HgMgS2 (space group Pna21, #33); r2SCAN; mean electron mass: 0.23 m_e
C20H28N2O10 (space group P-1, #2); r²SCAN+rVV10; mean electron mass: 7.90 m_e
Cs3Ca2InCl9 (space group P-3m1); r²SCAN+rVV10; mean electron mass: 8.60 m_e
FeWO4 (space group Pbcn); r²SCAN+U; mean electron mass: 4.50 m_e
Mg4Bi2O9 (space group P-3c1, #165); r2SCAN; mean electron mass: 0.35 m_e
MnRb2GeI6 (space group P1, #1); r²SCAN+U+rVV10; mean electron mass: 0.76 m_e
IrFeLaO6 (space group P312, #149); r²SCAN+U; mean electron mass: 1.10 m_e
NbRbO3 (space group P4mm, #99); r2SCAN; mean electron mass: 0.54 m_e
C10H18O4 (space group P-1, #2); r²SCAN+rVV10; mean electron mass: 3.90 m_e
SnS2 (space group R-3m, #166); r²SCAN+rVV10; mean electron mass: 0.41 m_e
Zn2HgTl3F9 (space group P-3m1, #164); r2SCAN; mean electron mass: 2.40 m_e
NpAuKSe3 (space group Cmcm, #63); r²SCAN+rVV10; mean electron mass: 4.60 m_e